## trigonal Sn2GeBr6 [P-3m1]
r²SCAN+rVV10 results
in-plane (ab) hole effective mass: 2.9 m₀
c-axis hole effective mass: 5.0 m₀

## KTlGa2Br8 [R-3]
r²SCAN+rVV10 results
in-plane (ab) hole effective mass: 13 m₀
c-axis hole effective mass: 6.1 m₀